Crystal, Symmetry, System, Method, Remark, Result
tetragonal RuAl2, I4/mmm, "Ru-site Ag, 1 in 16", TM, doubtful: it includes the strain energy of another functional's geometry, energy of substitution 2.57 eV
Ta4Nb5, I4/mmm, -, PBEsol, -, compression modulus 194 GPa
AcHO2, P21/m, "(100) surface, 13.0 Å film", HSE06, -, electron affinity (EA) 1.06 eV
CoSn2, I4/mcm, "(101) surface, 10.2 Å film", vdW-DF-C09, -, density of states within about 0.2 eV of the Fermi energy 0.758 states/eV per atom